IrBi2 [C2/m], (001) surface, 17.5 Å film by HSE -> calculated band-gap energy 0.00 eV; vs experiment: bulk IrBi2 (phase not stated): band gap = 0 eV (a metal, no gap)
FeIr2Ni8 [C2/m] by GGA-PBEsol -> calculated band-gap energy 0.00 eV